Computed values

crystal & space group & case & functional & remark & result \\
\hline
amorphous In-Ga-O with In:Ga = 2:1 & - & O atom (bonded to 3 In and 1 Ga; 2.35 Å from the defect) at an O vacancy holding two H (charge +2; as one H on metal and a hydroxyl; the missing O was bonded to 1 In and 2 Ga; nearest metals Ga at 2.0 Å, Ga at 2.1 Å, In at 2.4 Å, In at 3.0 Å and Ga at 3.7 Å) & r2SCAN meta-GGA & not checked against measurements; a learned potential made the glass; without the cell's charged background, about 0.2 eV higher per unit of positive charge; with the core hole its sign may differ & O 1s binding energy shift in the initial-state approximation, relative to the O mean in the pristine film 0.51 eV; initial-state ΔBE(O 1s) vs. the same atom without the defect 0.56 eV \\
pristine Ru(0001) & - & surface Ru atom (bonded to 9 Ru, and to Ru of the adsorbate; level with the adsorbate-free surface's top heavy atom; one of 2 alike) beside intact adsorbed RuCp2, at a coverage of 0.99/nm² & RPBE ΔSCF on r2SCAN+rVV10 geometries & its lab check passed, but had no case like this; partly dissociated, with a bond stretched by over 18% & BE(Ru 3d5/2) relative to the Fermi edge with single-line experimental calibration 279.75 eV; Ru 3d5/2 binding energy shift relative to the substrate peak -0.25 eV \\
transition state for the oxidative addition reaction RhCl3 + H2S → RhH(SH)Cl3 in the gas phase & - & singlet pathway & ωB97X-D3(BJ) & - & imaginary-mode wavenumber (magnitude) 114 cm⁻¹; r(Cl-S) for the shorter additional inter-reactant bond 3.83 Å; Mayer bond order of the shorter additional Cl-S bond between the two reactants 0.14; r(Cl-S) for the longer additional inter-reactant bond 4.07 Å; MBO(Cl–S) for the longer additional inter-reactant bond 0.15; net Hirshfeld charge on the first reactant moiety -0.15 e \\
ferroelectric orthorhombic HfO$_2$ & - & La substitutional on Hf, total magnetic moment 3 μB for q = +2 and 2 μB for q = +1 & HISS & the same atoms are lower as another defect; the spin is unsure; such values missed their lab check & free-to-bound emission linewidth at 0 K (electron capture in charge state +2) 0.58 eV \\
α-cristobalite SiO2(101) with 4.9 single silanols per nm² & - & C atom (in C8H23OSb2Si2; bonded to 3 H and C) of the adsorbed product of the step O-Sb(OEt)2* + Sb(SiMe3)3 → O-Sb(OEt)(Sb(SiMe3)2)* + SiMe3(OEt) (earlier: Sb(OEt)3 binds at O-H and loses OEt as EtOH), coverage 0.61 per nm² & HSE06 ΔSCF on r2SCAN+rVV10 geometries & its lab check passed, but had no case like this; the product may have lower forms; less sure, as electrons probably drifted into a level that the hole pulls down & C 1s BE (vs. E$_{vac}$ of the adsorbate-free surface, one-point calibration to experiment) 290.26 eV \\
wurtzite ZnO & #186 & Ag-N pair (Ag$_{\mathrm{Zn}}$–N$_{\mathrm{O}}$), C3v-symmetric defect, net charge -1 & HSE06 at r2SCAN's lattice & - & average distance between the defect N atom and 3 neighboring Zn atoms 1.922 Å \\
orthorhombic ordered Mg$_{0.5}$Zn$_{0.5}$O & #26 & Al substitutional on Mg, chemically ordered alloy & DD-RSH-CAM & - & nearest-neighbour distance d$_{NN}$ of Al (neighbour: O), charge +1 1.78 Å; Al displacement from the ideal lattice site, charge state +1 0.02 Å \\
polar Pca2₁ phase of Hf$_{0.5}$Zr$_{0.5}$O$_2$ with 12.5 cat.% Eu and compensating vacancies on 3.12% of O sites & - & stress-free, Hf$_{14}$Zr$_{14}$Eu$_4$O$_{62}$ SQS supercell, one configuration & HSE06 hybrid DFT & not checked against measurements & Hill bulk modulus, B$_H$ 194 GPa; modulus of rigidity (Hill average) 88 GPa \\
substitutional platinum on an tantalum site in a-Ni$_{50}$Ta$_{50}$ & - & avg. over sites & r2SCAN meta-GGA & this method missed its lab check; a learned potential made the glass; only 2 sites gave a value; sites were chosen for an easy hop of the host's atom & vacancy-hop activation energy relative to Ta self-diffusion (migration barrier difference minus binding energy) 0.72 eV \\
cubic ordered Mg$_{0.75}$Cd$_{0.25}$Te & #215 & P substitutional on Te, ordered alloy, under the most favorable growth conditions for the defect, Δμ_P = -0.19 eV and Δμ_Te = -0.83 eV relative to the elemental phases & r2SCAN+rVV10 with HSE06 band edges & not converged with the cell's size; not checked against measurements & formation energy at the VBM for charge state +2 1.63 eV \\
ScF$_3$(100) at its fivefold site & - & reaction Sc(acnac)2* + F* → Sc vacancy + ScF(acnac)2(g) (acnac = 4-iminopent-2-en-2-olate) at a top Sc atom (originally bonded to 5 F), 1.62 nm² surface cell & r2SCAN+rVV10 & not checked against measurements; a state may be metastable; includes a rearrangement of the surface; the vacancy's form may be peculiar to r2SCAN+rVV10 & desorption energy of the volatile etch product 4.51 eV \\
germanium vacancy (V_Ge) near the interface of SiO$_2$ with (001)-oriented Si$_{0.5}$Ge$_{0.5}$ biaxially strained to match silicon & - & 3.3 Å from interface 2 on the Si$_{0.5}$Ge$_{0.5}$ side, at a site with 2 Ge and 2 Si nearest neighbours & HISS & one site in one model; a nearby site is lower; a lower state of another sort isn't counted; includes a wider rearrangement of the stack; its rebonding leaves an atom further out short of a bond; not converged with the cell's size; the same calculation in HSE06 missed its lab check & U_eff (q = -1) 1.34 eV \\